Computed values

1. wurtzite gallium nitride (space group P6_3mc), (Mn_{Ga} + H_{i}) complex, charge +1, spin 2, about Cs symmetry, nucleus: Ga with 4 N at 1.91 to 1.99 Å and 1 Mn at 2.72 Å, 2.72 Å from the atom with the most spin, mean of 2 alike: HSE06 (remark: the isotropic part lacks core polarization) isotropic hyperfine parameter a(⁶⁹Ga) 7.81 MHz, axial hyperfine coupling constant b of ⁶⁹Ga (with A∥ = a + 2b) 0.97 MHz
2. beta-gallium(III) oxide (space group C2/m), (Be_{Ga} + Zr_{Ga}) complex, charge +1, spin 1/2, on the Ga site with 4 O at a mean 1.84 Å and the Ga site with 6 O at a mean 2.00 Å, about C1 symmetry, nucleus: Ga with 4 O at 1.83 to 1.88 Å, 3.35 Å from the atom with the most spin: r2SCAN on HSE06 geometries (remark: the isotropic part lacks core polarization; in a test radical the isotropic part was over 25% off the all-electron value) isotropic hyperfine parameter a(⁶⁹Ga) -7.29 MHz, axial hyperfine coupling constant b of ⁶⁹Ga (with A∥ = a + 2b) 0.38 MHz
3. zincblende gallium arsenide, (As_{Ga} + Ga_{As}) complex, charge -1, spin 1/2, about C3v symmetry, nucleus: Ga with 3 Ga at 2.39 Å and 1 As at 2.49 Å, part of the defect, 4.03 Å from the atom with the most spin: r2SCAN on HSE06 geometries (remark: this charge is never the stable one; the isotropic part lacks core polarization; in a test radical the isotropic part was over 25% off the all-electron value) isotropic hyperfine parameter a(⁶⁹Ga) -21.2 MHz, axial hyperfine coupling constant b of ⁶⁹Ga (with A∥ = a + 2b) 9.71 MHz